{"formula": "a-Y2O3/a-SiO2 interface with a nearby oxygen vacancy", "case": "2.7 Å into a-Y2O3 from interface 1, 4 Y neighbors, E_F = E_VBM(a-Y2O3), O2 molecule reference", "xc": "r2SCAN meta-GGA", "remark": "one site in one model; not converged with the cell's size; not checked against measurements", "E_f (q = -2) [eV]": 14.54}
{"formula": "O_i defect in amorphous In-Ga-Zn oxide, cation ratio In:Ga:Zn = 1:3:2", "case": "where the defect of charge 0 is a peroxide species, first O coordinated to Ga at 1.92 Å and Zn at 2.12 Å, second to Ga at 1.89 Å and Zn at 2.00 Å, E_F at the bottom of the conduction band, with respect to 1/2 O2", "xc": "HSE06 hybrid DFT", "remark": "a learned potential made the glass; not checked against measurements, and a related check on crystals missed; one site in one model; includes a lasting rearrangement of the glass", "E_f (q = -2) [eV]": -1.31}
{"formula": "Ir(100) with adsorbed CHC(O)CCHC", "xc": "RPBE//rev-vdW-DF2", "remark": "the same calculation in rev-vdW-DF2 missed its lab check", "formation energy E_f with respect to gaseous CH4, H2O and H2 [eV]": 6.84}
{"formula": "HCOO on Rh(211) at an initial Cp coverage of 1.7 nm⁻²", "case": "surface cell area 1.78 nm²", "xc": "RPBE//rev-vdW-DF2", "remark": "the same calculation in rev-vdW-DF2 missed its lab check on clean surfaces; the search may have missed a lower arrangement of the layer", "formation energy E_f with respect to gaseous H2O, CH4 and H2 [eV]": 1.42}
{"formula": "C vacancy near the interface of a SiO2 layer on 4H-SiC(1-100)", "case": "0.2 Å into the 4H-SiC from interface 1, at a site bonded to 1 O + 3 Si, Fermi level at the VBM of 4H-SiC, against graphite", "xc": "HISS", "remark": "one site in one model; the defect moves or rebonds away from this site; its rebonding leaves an atom further out short of a bond; not checked against measurements", "E_f (q = +1) [eV]": -4.00, "E_f (q = 0) [eV]": -2.07, "E_f (q = -1) [eV]": 2.21}
{"formula": "In_i point defect near the interface of a-HfO2 on a-In3GaZn2O8", "case": "0.7 Å into the amorphous In3GaZn2O8 from interface 1, bonded to 5 O at charge +3, bonded to 1 Hf + 3 O + 1 Zn at charge +1, Fermi level at the VBM of amorphous In3GaZn2O8, against tetragonal In", "xc": "r2SCAN meta-GGA", "remark": "one site in one model; not checked against measurements", "E_f (q = +3) [eV]": -3.23, "E_f (q = +2) [eV]": -1.36, "E_f (q = +1) [eV]": -0.34}
{"formula": "atomic H adsorbed on Mo(321) precovered with 7.2 Cl per nm²", "case": "1.11 nm² cell", "xc": "RPBE//rev-vdW-DF2", "remark": "the same calculation in rev-vdW-DF2 missed its lab check on clean surfaces", "energy of formation from H2(g) [eV]": -0.35, "adsorption energy difference from the bare surface (positive if weaker) [eV]": 0.34}
{"formula": "O at an interstitial site in a-Ga2O3", "case": "at a site where it rests at charge 0 as a peroxide ion, with O bonded to Ga at 1.93 Å, Ga at 1.95 Å, and O bonded to Ga at 1.93 Å, Fermi level at the conduction band minimum, against ½O2", "xc": "HSE06 hybrid DFT", "remark": "a learned potential made the glass; not checked against measurements, and a related check on crystals missed; a single hole may be bound too weakly; one site in one model; includes a lasting rearrangement of the glass", "E_f (q = -1) [eV]": -0.23}
{"formula": "nitrogen on the silicon site near the SiO2/silicon(001) interface", "case": "2.9 Å into the Si from interface 2, at a site bonded to 4 Si, Fermi level at the VBM of Si, against N2 molecules and Si", "xc": "r2SCAN meta-GGA", "remark": "one site in one model; not checked against measurements", "E_f (q = +1) [eV]": 1.44, "E_f (q = 0) [eV]": 1.37, "E_f (q = -1) [eV]": 2.03}
{"formula": "SiH3SiH2/C6H6-covered tetragonal MoSi2(112) (Si-terminated, 1.8 C6H6/nm²)", "case": "surface cell area 1.65 nm²", "xc": "RPBE//rev-vdW-DF2", "remark": "the same calculation in rev-vdW-DF2 missed its lab check on clean surfaces", "formation energy relative to SiH4(g) and H2(g) [eV]": 0.03}
{"formula": "In-vacancy defect close to the Al2O3-on-In0.5Ga0.5As(001) interface (In0.5Ga0.5As termination: As)", "case": "2.3 Å into the In0.5Ga0.5As from interface 2, the lower As-terminated (001) face of In0.5Ga0.5As against Al2O3, at a site bonded to 4 As, Fermi level at the VBM of In0.5Ga0.5As, against tetragonal In", "xc": "HSE06 hybrid DFT", "remark": "one site in one model; the defect moves or rebonds away from this site; a hybrid's energy for a metal is a doubtful reference; not checked against measurements", "E_f (q = +1) [eV]": 1.56, "E_f (q = 0) [eV]": 2.42, "E_f (q = -1) [eV]": 3.29}
{"formula": "atomic H adsorbed on Si-terminated tetragonal WSi2(112) precovered with 7.2 H per nm²", "case": "surface cell area 1.24 nm²", "xc": "r²SCAN+rVV10//rev-vdW-DF2", "remark": "the same calculation in rev-vdW-DF2 missed its lab check on clean surfaces; the layer rearranges into a higher form than its reference, and a lower one may exist", "energy of formation from H2(g) [eV]": -0.44, "adsorption energy difference from the bare surface (positive if weaker) [eV]": 0.24}